## a regular Ge-Ge bond with added F near the interface of nitrided GeO2 on Ge(001), 1.1 Å into the Ge from interface 2
HSE06 results
remark: one site in one model; shallow levels aren't counted; the passivant doesn't stay bonded at the defect
q(EF = E_VBM), Ge: 1 e
thermodynamically stable charge state for EF at the Ge CBM: -1 e

## interstitial H near the interface of Al2O3 on Ge(001), 0.7 Å into the amorphous Al2O3 from interface 1, the upper (001) face of Ge against Al2O3, bonded to 1 O at charge +1, bonded to 1 O at charge -1
TASK results
remark: one site in one model; shallow levels aren't counted; includes a wider rearrangement of the stack; the H stays a proton, with its electrons on the stack's own atoms; its depth differs with its charge
q(EF = E_VBM), Ge: 1 e
thermodynamically stable charge state for EF at the Ge CBM: -1 e

## Si vacancy near the interface of coherently strained Ge on Si(001), 7.5 Å from interface 1 into the Si, bonded to 4 Si atoms
HISS results
remark: one site in one model; shallow levels aren't counted
q(EF = E_VBM), Ge: -1 e
thermodynamically stable charge state for EF at the Ge CBM: -2 e